DFT results

HSEsol predicts that the L12 TiRh$_{3}$(111) surface (13.2 Å slab) has a computed band gap of 0.00 eV. In the lab, bulk TiRh3 (Pm-3m) shows a band gap of 0 eV (a metal, no gap). r2SCAN predicts that Cr$_{2}$Rh$_{5}$ [C2/c] has a heat of formation of 0.00 eV per atom. MACE-MPA-0 (machine-learned potential) gives the NiAlGe(110) surface [F$\bar{4}$3m] (5.9 Å slab) a surface energy per unit area of 1.23 J/m². r2SCAN+SOC gives Ba$_{2}$Au$_{3}$CuAs$_{4}$ [C222] a N(E) within ~0.4 eV of E$_{F}$ of 0.352 states/eV per atom. r2SCAN predicts that a neutral Fe vacancy defect (Vac$_{\mathrm{Fe}}$) (site 2 of 3) in Fe$_{7}$Ir [I4/mmm] (32-atom simulation cell) has an avg. 1NN radial relaxation around the defect (+ outward, − inward) of -0.094 angstrom and a maximum host-atom displacement Δr$_{max}$ of 0.100 angstrom. HSE06 gives a neutral Cs antisite on the K site (Cs$_{\mathrm{K}}$) in Cs$_{2}$KRhCl$_{6}$ [Fm$\bar{3}$m] (40-atom host supercell, chemical potentials taken from the elemental phases) (remark: doubtful: it includes the strain energy of another functional's geometry) an E$_{f}$ of 0.58 eV. r2SCAN+D3(BJ) predicts that a neutral H vacancy defect (Vac$_{\mathrm{H}}$) in ScHCl [R$\bar{3}$m] (24-atom simulation cell) has a N(E) within ~0.4 eV of E$_{F}$ of 0.111 states/eV per atom. PBEsol gives Mn$_{2}$PtNi$_{5}$ [Pbam] a N(E) within ~0.4 eV of E$_{F}$ of 1.091 states/eV per atom, a spin polarisation in the vicinity of the Fermi level of 17.94 % and a max. atomic spin moment m$_{s}$ of 3.145 Bohr magnetons. rVV10 predicts that a 2D sheet of SnHgSe$_{2}$ [R3m] (thickness 1 layer) has a computed band gap of 0.34 eV. PET-OMAD-S (machine-learned potential) predicts that V$_{8}$N [P4$_{2}$/mnm] has an elastic stiffness constant C$_{44}$ of 42.83 GPa, a Poisson's ratio (Voigt–Reuss–Hill average) of 0.362, a longitudinal wave speed c$_{L}$ in a polycrystal of 6.520 km s⁻¹, a transverse wave speed c$_{T}$ in a polycrystalline solid of 3.034 km s⁻¹ and an elastic-constant Debye temperature T$_{D}$ of 443.0 K. r2SCAN+D3(BJ)-ATM gives the Y$_{3}$Se$_{2}$(10$\bar{1}$1) surface [R$\bar{3}$c] (8.5 Å slab) a surface energy per unit area of 1.02 J/m². mBEEF predicts that the In$_{2}$GaPSb$_{2}$(100) surface [I$\bar{4}$m2] (8.7 Å slab) has a conduction band minimum below the vacuum level of 4.14 eV. PBEsol predicts that GaAlSb$_{2}$ [Cm] has an electron effective mass of 0.03 mₑ. r2SCAN predicts that a neutral Hf antisite on the Fe site (Hf$_{\mathrm{Fe}}$) (site 2 of 2) in HfFe$_{6}$Ga$_{6}$ [Immm] (26-atom host supercell, chemical potentials taken from the elemental phases) has an E$_{f}$ of 0.96 eV. HSE06 gives the neutral Fe self-interstitial (Fe$_{\mathrm{i}}$) in RaFeTeO$_{6}$ [P312] (27-atom simulation cell) (remark: doubtful: the run may have ended in a false, metastable or unconverged electronic or spin state) a computed widest DOS gap near the Fermi level E$_{F}$ of 1.488 eV, a computed energy separation between the highest filled and lowest empty states of 0.000 eV, a total magnetic moment per cell of 12 Bohr magnetons and a max. atomic spin moment m$_{s}$ of 3.607 Bohr magnetons. SOGGA predicts that Br on the S site (Br$_{\mathrm{S}}$) (site 1 of 4) in CdHgSSe [Cm] (1/8 substitution) (remark: doubtful: it includes the strain energy of another functional's geometry) has a substitutional energy of -0.02 eV. HSE06 gives the MoRh$_{2}$Al(110) surface [P4/mmm] (6.0 Å slab) (remark: doubtful: it includes the strain energy of another functional's geometry) a surface energy per unit area of 2.72 J/m². PBEsol+DMFT gives Mo$_{3}$WSe$_{8}$ [Imm2] a largest paramagnetic-state d-shell local moment at long times of 0.000 Bohr magnetons and a highest instantaneous on-site magnetic moment of the d electrons of 1.756 Bohr magnetons. HSEsol gives P substituting for As (site 1 of 2) in Sc4As3Te [P63/mmc] (1 in 18) a N(E) within ~0.4 eV of E$_{F}$ of 0.227 states/eV per atom. rev-vdW-DF2 predicts that a neutral Mg antisite on the Al site (Mg$_{\mathrm{Al}}$) in Mg$_{2}$IrAl$_{3}$ [R$\bar{3}$m] (24-atom simulation cell) has a N(E) within ~0.4 eV of E$_{F}$ of 0.327 states/eV per atom. r2SCAN predicts that the (11-20) surface of Hf2CSi [P63/mmc] (6.5 Å film) has a nearest-neighbor distance averaged over all atoms of 2.200 angstrom, a vertical distance between the film's topmost and bottommost nuclei of 4.896 angstrom and a minimum distance between any two atoms of 2.112 angstrom. vdW-DF3-opt1 gives the (110) surface of Sc5Si2Te2 [Cmce] (12.9 Å film) a N(E) within ~0.2 eV of E$_{F}$ of 1.063 states/eV per atom. PBEsol predicts that In substituting for Zn (site 5 of 5) in Mg2Zn5S6Se [R3m] (1 in 15) (remark: doubtful: the moment doesn't fit the electron count, so bands are partly filled on this k-mesh) has a computed widest DOS gap near the Fermi level E$_{F}$ of 1.255 eV and a computed energy separation between the highest filled and lowest empty states of 0.000 eV. HSE12s+SOC predicts that the Ti$_{2}$Mo$_{3}$Si$_{4}$(010) surface [P2$_{1}$/c] (13.2 Å slab) has a vacuum work function of 3.96 eV.